r2SCAN meta-GGA gives a substitutional Gd impurity at the La site (18-fold site) in BCo$_4$La (space group No. 191) (1 out of 6) a density of electronic states g(E) within roughly 0.4 eV on either side of the Fermi level of 0.794 states/eV per atom, a spin polarization ratio near the Fermi energy of -54.73 %, a total magnetic moment per cell of 31.41 μ_B and a largest single-site spin moment (m$_{max}$) of 6.802 μ_B.